First-principles data

Compound & Case & Functional & Remark & H_rel (298 K, separated reactants as zero) [kJ mol⁻¹] \\
\hline
product complex of the gas-phase protolysis Cu(hfac)(cod) + HI → Cu(cod)I + Hhfac & singlet; Hhfac: hexafluoroacetylacetone (enol), cod: 1,5-cyclooctadiene, hfac: hexafluoroacetylacetonate & ωB97M-V//ωB97X-D3(BJ) & not checked against measurements & -49.5 \\
intermediate of the gas-phase oxidative addition NbCp(CO)3 + SiH2Cl2 → NbH(SiHCl2)Cp(CO)3 & in the singlet state, with the new bonds and those yet to be cleaved & PBE0-D3(BJ)//ωB97X-D3(BJ) & not checked against measurements & -113.4 \\
reactant complex of the gas-phase protolysis Al(CH3CH(CH3)O)(CH3)2 + CH3CH2OH → Al(CH3CH(CH3)O)(CH3CH2O)(CH3) + CH4 & singlet spin state & PW6B95-D3(BJ)//ωB97X-D3(BJ) & not checked against measurements & -84.9 \\
reactant complex of the gas-phase abstraction Mo((CH3)3CN)2(N(CH3)2)2 + OH → Mo((CH3)3CN)2(CH3NCH2)(N(CH3)2) + H2O & 2S+1 = 2 & PW6B95-D3(BJ)//ωB97X-D3(BJ) & not checked against measurements & -153.9 \\
reactant complex of the gas-phase reaction Ru(cyclo[CHCHCHCHN])(EtCp) + Si(OH)3(Si(OH)3) → Ru(Si(OH)3)(EtCp) + Si(OH)3(cyclo[NCHCHCHCH]) & singlet; second reactant: a molecular model of an oxygen vacancy, which is an Si-Si bond; surface modeled: silica & r²SCAN-D4//ωB97X-D3(BJ) & not checked against measurements & -58.5 \\
initial complex formed between Ru(C6H6) and PH3 in the gas phase before the oxidative-addition step that yields RuH(C6H6)(PH2) & spin triplet & PW6B95-D3(BJ)//ωB97X-D3(BJ) (ωB97X-V for some structures) & not checked against measurements & -141.2 \\
the reactant complex of the gas-phase ligand exchange TaH(CH3O)4 + AlH3 → TaH2(CH3O)3 + AlH2(CH3O) & singlet & r²SCAN-D4//ωB97X-D3(BJ) & not checked against measurements & -143.8 \\
the reactant complex of the gas-phase abstraction Ni(tmeda)Cl2 + O → Ni(CH3N(CH3)CH2CHN(CH3)CH3)Cl2 + OH & triplet; tmeda: tetramethylethylenediamine & PBE0-D3(BJ)//ωB97X-D3(BJ) & not checked against measurements & -75.6 \\
product complex of the gas-phase ligand exchange MoO2(acac)2 + BH3 → MoH(O)2(acac) + BH2OC(CH3)(CHC(CH3)(O)) & singlet; acac: acetylacetonate & PW6B95-D3(BJ)//ωB97X-D3(BJ) & not checked against measurements & -113.3 \\
the reactant complex of the gas-phase oxidative addition Rh(CH2CHCH2)(CO)2 + PH3 → RhH(CH2CHCH2)(PH2)(CO)2 & singlet & ωB97M-V//ωB97X-D3(BJ) & not checked against measurements & -36.4 \\
product complex of the gas-phase abstraction MoH2Cp2 + F → MoHCp2 + HF & 2S+1 = 2 & r²SCAN-D4//ωB97X-D3(BJ) & not checked against measurements & -317.3 \\
reactant complex of the gas-phase protolysis Ni(EtCp)2 + HCOOH → Ni(EtCp)(HCOO) + EtCpH & triplet; EtCpH: 1-ethylcyclopentadiene & PW6B95-D3(BJ)//ωB97X-D3(BJ) & not checked against measurements & -25.1 \\
entrance-channel complex of the gas-phase PtCl2(CO)2 + CH3CH2OH → Pt(CH3CH2O)Cl(CO)2 + HCl protolysis & singlet spin state & PW6B95-D3(BJ)//ωB97X-D3(BJ) & not checked against measurements & -25.0 \\
reactant complex of the gas-phase protolysis ScCp3 + N2H4 → Sc(NH2NH)Cp2 + CpH & singlet spin state & PBE0-D3(BJ)//ωB97X-D3(BJ) & not checked against measurements & -70.2 \\
reactant complex of the gas-phase abstraction W((CH3)3CN)2(N(CH3)2)2 + H → W(CH3C(CH2)(CH3)N)((CH3)3CN)(N(CH3)2)2 + H2 & 2S+1 = 2 & ωB97M-V//ωB97X-D3(BJ) & not checked against measurements & -42.1 \\
the reactant complex of the gas-phase abstraction Ru(PhEt)(chd) + F → Ru(cyclo[C(CHCH3)CHCHCHCHCH])(chd) + HF & doublet; PhEt: ethylbenzene, chd: 1,3-cyclohexadiene & ωB97M-V//ωB97X-D3(BJ) & not checked against measurements & -240.8 \\
the product complex of the gas-phase protolysis Ti(CH3CH(CH3)O)4 + HCl → Ti(CH3CH(CH3)O)3Cl + CH3CH(CH3)OH & singlet & PW6B95-D3(BJ)//ωB97X-D3(BJ) & not checked against measurements & -73.3 \\
product complex of the gas-phase protolysis Ru(acac)2(CO)2 + HI → Ru(acac)I(CO)2 + Hacac & singlet; Hacac: acetylacetone (enol), acac: acetylacetonate & PBE0-D3(BJ)//ωB97X-D3(BJ) & not checked against measurements & -84.7 \\
reactant complex of the gas-phase ligand exchange MoH2(EtCp)2 + Al(CH3)3 → MoH(EtCp)2(CH3) + AlH(CH3)2 & singlet spin state & PW6B95-D3(BJ)//ωB97X-D3(BJ) & not checked against measurements & -75.3 \\
reactant complex of the gas-phase abstraction Nb((CH3)3CN)(N(CH3)2)3 + CH3 → Nb((CH3)3CN)(CH3NCH2)(N(CH3)2)2 + CH4 & 2S+1 = 2 & ωB97M-V//ωB97X-D3(BJ) & not checked against measurements & -8.8 \\
the reactant complex of the gas-phase ligand exchange WO2(CH3)Cl + Al(CH3)3 → WO2(CH3)2 + Al(CH3)2Cl & singlet & r²SCAN-D4//ωB97X-D3(BJ) & not checked against measurements & -74.7 \\
reactant complex of the gas-phase abstraction Ni(dmap)2 + CH3 → Ni(CH3N(CH3)CHCH(CH3)O)(dmap) + CH4 & doublet; dmap: 1-dimethylamino-2-propoxide & PBE0-D3(BJ)//ωB97X-D3(BJ) & not checked against measurements & -10.8 \\
reactant complex of the gas-phase abstraction Cu(P(CH3)3)(acac) + O → Cu(CH3C(O)CHC(CH2)O)(P(CH3)3) + OH & triplet; acac: acetylacetonate & PW6B95-D3(BJ)//ωB97X-D3(BJ) & not checked against measurements & -166.5 \\
the reactant complex of the gas-phase abstraction Al(C2H5)3 + Cl → Al(C2H4)(C2H5)2 + HCl & doublet & ωB97M-V//ωB97X-D3(BJ) & not checked against measurements & -238.2 \\
product complex of the gas-phase oxygen transfer NbHCp2 + N2O → NbH(O)Cp2 + N2 & spin triplet & PW6B95-D3(BJ)//ωB97X-D3(BJ) & not checked against measurements & -164.3 \\
the product complex of the gas-phase oxygen transfer Mo(CH2CHCHCH2)2 + N2O → MoO(CH2CHCHCH2)2 + N2 & triplet & PBE0-D3(BJ)//ωB97X-D3(BJ) & not checked against measurements & -253.1 \\
product complex of the gas-phase ligand exchange Pt(CH3)2(cod) + BCl3 → Pt(CH3)(cod)Cl + BCl2CH3 & singlet; cod: 1,5-cyclooctadiene & PW6B95-D3(BJ)//ωB97X-D3(BJ) & not checked against measurements & -91.5 \\
entrance-channel complex of the gas-phase WH2Cl4 + BH3 → WH3Cl3 + BH2Cl exchange reaction & singlet spin state & ωB97M-V//ωB97X-D3(BJ) & not checked against measurements & -79.3 \\
entrance-channel complex of the gas-phase MoOF4 + Zn(C2H5)2 → MoO(C2H5)F3 + Zn(C2H5)F exchange reaction & singlet spin state & ωB97M-V//ωB97X-D3(BJ) & not checked against measurements & -26.6 \\
entrance-channel complex of the gas-phase W(OH)3Br2 + H2O → W(OH)4Br + HBr protolysis & 2S+1 = 2 & PW6B95-D3(BJ)//ωB97X-D3(BJ) & not checked against measurements; strong spin-orbit coupling is left out & -59.8 \\
reactant complex of the gas-phase oxidative addition Ru(PhEt) + SiHCl3 → RuH(SiCl3)(PhEt) & triplet; PhEt: ethylbenzene & ωB97M-V//ωB97X-D3(BJ) (ωB97X-V for some structures) & not checked against measurements & -20.0 \\
product complex for the gas-phase ligand-exchange reaction NbF5 + GeH4 → NbHF4 + GeH3F & singlet spin state & PW6B95-D3(BJ)//ωB97X-D3(BJ) & not checked against measurements & 61.1 \\